CaSiN2 in I-42d; PBEsol; harmonic mean of the directional hole effective masses: 1.272 m_0; modulus of rigidity (Hill average): 77.70 GPa; VRH-averaged elastic modulus E: 197.3 GPa; single-crystal elastic constant C11: 346.6 GPa; single-crystal elastic constant C12: 72.26 GPa